{"formula": "monoclinic EuGe2O7Y", "sg": "C2", "xc": "r²SCAN", "conduction-band effective mass at 21° from the normal to the (001) plane [mₑ]": 10, "b-axis electron effective mass [mₑ]": 15}
{"formula": "hexagonal CuLiP2Sr2", "sg": "P-6m2", "xc": "r²SCAN", "average atomic basin volume of lithium from Bader analysis [Å^3]": 3.6, "average atomic basin volume of strontium from Bader analysis [Å^3]": 19.1, "average atomic basin volume of copper from Bader analysis [Å^3]": 17.4, "average atomic basin volume of phosphorus from Bader analysis [Å^3]": 34.4}
{"formula": "monoclinic Ce8S17Ta", "sg": "C2/m", "xc": "r²SCAN", "worst-axis ρ0λ [×10⁻¹⁶ Ω m²]": 530, "degree of transport spin polarisation [%]": 100}
{"formula": "tetragonal Nb4TiZn", "sg": "P4/mmm", "xc": "r²SCAN", "worst-axis ρ0λ [×10⁻¹⁶ Ω m²]": 15.5}
{"formula": "ZrTi2", "sg": "Cmcm", "xc": "r²SCAN", "unscreened intraband plasma energy [eV]": 2.51, "smallest principal value of unscreened ħω_p [eV]": 2.36, "lowest volume plasmon energy Ep [eV]": 9.34, "solar absorptance at zero transmittance [%]": 39, "luminous transmittance of a 10 nm thick film [%]": 17, "width of the photon-energy range with hyperbolic dispersion [eV]": 0.00}
{"formula": "orthorhombic Ga2HfIr", "sg": "Cmcm", "xc": "r²SCAN", "interband ε2 at 3 eV": 16, "interband ε2 at 5 eV": 11}
{"formula": "monoclinic Ba4Bi2P", "sg": "C2/m", "xc": "r²SCAN+rVV10", "E_form [eV atom⁻¹]": -1.14}
{"formula": "orthorhombic AgCuO4Ru", "sg": "Imma", "xc": "r²SCAN", "saturation magnetization [T]": 0.28, "spin polarization of the density of states at the Fermi level [%]": -57}
{"formula": "tetragonal AlMn2Nb", "sg": "P4/mmm", "xc": "r²SCAN", "interband ε2 at 0.5 eV": 35, "interband ε2 at 0.75 eV": 37, "interband ε2 at 1 eV": 31, "interband ε2 at 1.25 eV": 25, "interband ε2 at 1.5 eV": 22, "interband ε2 at 2 eV": 18}
{"formula": "hexagonal Mg3PtSi2Y3", "sg": "P-62m", "xc": "r²SCAN", "Si-site Vzz [×10²¹ V/m²]": -1.48, "asymmetry parameter of the electric field gradient at Si": 0.00}
{"formula": "hexagonal Ga6Ir4Y", "sg": "P-6m2", "xc": "r²SCAN", "density of states at the Fermi level with spin-orbit coupling [per eV per atom]": 0.42}
{"formula": "monoclinic Ba2In3Pt2", "sg": "C2/m", "xc": "r²SCAN", "absorption cross section per unit volume of a small sphere in water from 400 to 700 nm [μm²/μm³]": 21, "absorption cross section per unit volume of a small sphere in water from 700 to 1350 nm [μm²/μm³]": 6.3}